Simulation summary

crystal; symmetry; system; theory; result; experimental value
A15 Cr3Si; -; -1.2% (110) biaxial strain; rSCAN; D(E) averaged from about 0.2 eV below to about 0.2 eV above EF 0.648 states/eV per atom; -
LiPbPdY; No. 216; -; QSGW; calculated band-gap energy 0.44 eV; -
GaIn2La3; No. 164; under uniaxial strain of +1.5% in the [11-20] direction, other dimensions fixed; mBEEF; D(E) averaged from about 0.2 eV below to about 0.2 eV above EF 0.582 states/eV per atom; -
MnCo2In; Fm-3m; -; DFT (LDA); total magnetic moment per atom 1.04 μB per atom; -
Ba2NiO6Sb; No. 225; -; hybrid DFT (HSE06); volume 12.8 A^3/atom; -
TiRh3; Pm-3m; -; DFT (PBEsol); calculated band-gap energy 0.00 eV; band gap 0 eV (a metal, no gap)
KS3Tl; No. 36; +2.25% [001]/[010] shear strain; DSH; calculated band-gap energy 2.31 eV; -
NaNbRb2Se4; No. 121; -; hybrid DFT (HSE06); "calculated smallest direct gap 2.513 eV; hole effective mass mh* harmonically averaged over directions 1.042 m_e"; -
Al3Ga3S3Se2Te; No. 157; -; DSH+SOC; calculated smallest direct gap 2.755 eV; -
AlInO6SnSr; No. 146; -; DFT (r2SCAN); volume 12.2 A^3/atom; -
Ba3Hf2S7SeSr; No. 1; -; DFT (PBEsol); formation energy -1.84 eV atom⁻¹; -
Ga3AlAs2Sb2; Pmm2; -; DFT (LDA); "G_VRH 37.88 GPa; VRH Young's modulus 94.82 GPa; isotropic Poisson ratio (VRH) 0.252; empirical Vickers hardness estimate 5.720 GPa; aggregate compressional wave velocity VP 4.674 km s⁻¹; aggregate shear-wave velocity VS 2.693 km s⁻¹"; -
MoS4Zr; No. 6; -1.5% (001) biaxial strain; HSE06+D3(BJ); lowest zone-center optical phonon frequency (negative if imaginary) 88.21 cm-1; -
GePbSe2Sn2Te2; No. 6; (001) plane strained biaxially by +1.6%, remaining dimensions unchanged; HISS; calculated band-gap energy 0.81 eV; -
Ti3WZn2; No. 123; at the lattice parameters of Ti3WAl2; DFT (LDA); D(E) averaged from about 0.2 eV below to about 0.2 eV above EF 0.841 states/eV per atom; -
CdN2Si; No. 122; pressurized to 2 GPa; SCAN+rVV10; calculated smallest direct gap 2.787 eV; -